DFT results

| compound | symmetry | method | calculated minimum direct energy gap [eV] |
|---|---|---|---|
| ordered PbS0.8Se0.2 | C2/m | DFT-HSE06 | 0.705 |
| Rh4S3OCl4 | P3m1 | DFT-HSE06 | 2.353 |